Compound  Symmetry  Method  Remark  Mixing enthalpy with respect to R3m GeSb2STe3 and R3m SnSb2STe3 [meV/atom]
monoclinic Ge2S3Sb6SnTe9  Cm, #8  HSE06  doubtful: it includes the strain energy of another functional's geometry  -0.845